entrance-channel complex of the gas-phase Mo(C6H6)(CO)2 + SiH2Cl2 → MoH(SiHCl2)(C6H6)(CO)2 oxidative addition, calculated as a singlet; ωB97X-D3(BJ); scissile Si–H bond distance 1.47 Å; silicon-hydrogen bond order from Mayer analysis for the bond that the reaction breaks 0.95; d(Mo–Si) for the bond formed by the reaction 3.36 Å; Mo-Si MBO (bond formed on reaction) 0.08; d(Mo–H) for the bond formed by the reaction 3.49 Å; Mo-H MBO (bond formed on reaction) 0.00
clean monoclinic HfO2(001) surface, intact adsorbed B2H6, surface coverage 0.95 nm⁻²; r2SCAN on r2SCAN+rVV10 geometries (remark: the surface is metastable, as it has a lower form; at best metastable, as a reacted form is lower; a bond of the surface opens); ΔVL on adsorption with respect to the adsorbate-free substrate -0.35 eV
SiO2(101) (α-cristobalite, 4.9 Cl/nm²), etch step (*O)2SiCl2 + Cl2(g) → (*O)SiCl3 + *OCl (Cl2 breaking the Si-O back bond; once the site has reacted with 1 HCl), 1.63 nm² surface cell; HSE06-D3(BJ)//r2SCAN+rVV10 (remark: r2SCAN+rVV10 missed its lab check on barriers; a lower path may exist); forward barrier from the adsorbed state 2.91 eV; transition state energy ETS referenced to the free reactants 2.62 eV; reverse barrier height 1.32 eV; ΔE‡_overall (maximum of Ej − Ei with state j after state i) 2.91 eV
a single Sn adatom at an A step (with a square microfacet) of Rh(111); transition-state theory on r2SCAN+rVV10 with PBEsol's prefactor (remark: this method missed its lab check on barriers; the slab's magnetism may be an artefact); hopping rate per path for step descent at 25 °C 31000 s⁻¹; hopping rate per path for step descent at 100 °C 1.1e+06 s⁻¹; hopping rate per path for step descent at 250 °C 6e+07 s⁻¹; hopping rate per path for step descent at 400 °C 5.6e+08 s⁻¹
tetragonal TiSrO3 (space group I4/mcm, #140), Ti-site Al neighboring a missing O atom, charge +2, spin 1/2, on the O site with 4 Sr and 2 Ti at a mean 2.49 Å, about C1 symmetry, nucleus: O with 1 Al at 1.85 Å, 1 Ti at 2.28 Å and 4 Sr at 2.70 to 2.93 Å, with the most spin, mean of 2 alike; DFT-HSE06 (remark: some of the distortion may be the host's own); p-orbital spin population in the atom's PAW sphere 0.404 electrons
bare GaP(110), etch step *GaF + HF(g) → *GaF-F + H (on 1 P) (HF splitting its H-F bond; once the site has reacted with 1 HF), 1.25 nm² cell; HSE06-D3(BJ)//r2SCAN+rVV10 (remark: not checked against measurements; other bonds change too; the product isn't quite the equation's); ΔE from the separated reactants to the product -0.84 eV
gas-phase reaction Mn(C5Me5)2 → Mn(C5Me5) + C5Me5; a collision-limit estimate on r2SCAN-D4//PBE0-D3(BJ) (remark: not checked against measurements; the functionals disagree widely); log10 of an upper bound on the high-pressure rate constant in s⁻¹ at 200 °C -12.3; log10 of an upper bound on the high-pressure rate constant in s⁻¹ at 300 °C -6.4; log10 of an upper bound on the high-pressure rate constant in s⁻¹ at 400 °C -2.3
interstitial Zr atom in amorphous hydrogenated silicon nitride, a-SiN:H, containing 20 at.% H, q = +1, midgap Fermi level, mean over the most stable site in each supercell; HSE06 on r2SCAN geometries (remark: not checked against measurements; the glass is a bond-switching model; the guest binds to a flaw of the glass in some cells); solution energy referenced to the isolated Zr atom -5.69 eV
β-Si3N4(0001) with 6.0 NH2 and 6.0 NH per nm², band of the antisymmetric N-H stretch of weakly hydrogen-bonded NH2 bonded to Si (7 modes per cell) at the reacting site before the step N-H* + HfI4 → N-HfI3* + HI, 1.5 nm² cell; DFT-PBEsol (remark: not checked against measurements); infrared band strength per cell for out-of-plane polarisation 53 km/mol
one calcium atom on free-standing monolayer 1H-MoTe2 with oxygen in place of one tellurium of the upper face; rev-vdW-DF2 on r2SCAN+rVV10 geometries (remark: not checked against measurements); Ea for penetration of the sheet from above, from the landing site 3.42 eV; permeation barrier through the sheet from the lower side, relative to the adsorption site where the atom lands 1.92 eV
zinc-blende GaAs (space group F-43m), vacancy of Ga next to interstitial H, in its lowest form at each charge; DFT-HSE06 (remark: the spin is unsure); (0/-1) charge transition level above the VBM at -1.5% hydrostatic volume change 0.229 eV; (0/-1) charge transition level above the VBM at +1.5% hydrostatic volume change 0.245 eV; thermodynamic transition level 0/-1 above the valence band edge for -2% biaxial strain on (001), in the most stable defect orientation 0.105 eV; thermodynamic transition level 0/-1 above the valence band edge for +2% biaxial strain on (001), in the most stable defect orientation 0.107 eV; Fermi level above EV at which the stable charge state changes between 0 and -1, for the lowest-energy defect orientation at -1% strain under uniaxial stress along [110] 0.169 eV; Fermi level above EV at which the stable charge state changes between 0 and -1, for the lowest-energy defect orientation at +1% strain under uniaxial stress along [110] 0.202 eV
amorphous In-Ga oxide (In:Ga = 1:1), Ga atom (bonded to 4 O at 1.81 to 1.89 Å), defect-free, quenched sample 7; HSE06 on r2SCAN geometries (remark: such values missed their lab check; a learned potential made the glass); ⁷¹Ga C_Q 18.5 MHz